Compound	Symmetry	Theory	Result
Cs2Te	P-3m1	r2SCAN	magnetic moment 0.00 μB per atom
monoclinic Na2V3O7	C2/m, No. 12	HSE06	computed electronic band gap 2.28 eV
hexagonal LuScFe8B2	P6/mmm, No. 191	r2SCAN	V/N 12.5 A^3/atom
Sr2WO4S	P-1	r2SCAN	V/N 18.3 A^3/atom